Ca6O5F (C2/m) / DFT-r2SCAN / energy width ΔE of the hyperbolic window: 0.00 eV / absorptive part ε_2 of the interband dielectric function averaged from 800 to 2500 nm: 0.36
Ni12AlB5 (Immm) / DFT-r2SCAN / energy width ΔE of the hyperbolic window: 0.00 eV / absorptive part ε_2 of the interband dielectric function averaged from 800 to 2500 nm: 57